First-principles data

r2SCAN meta-GGA gives the (112) Al1 Er2 surface (Pnma, no. 62) a surface energy of 1.33 J/m².
r2SCAN+rVV10 predicts that the (210) ordered AgGaTe1.5S0.5 surface (C2, no. 5) has a surface energy of 0.47 J/m².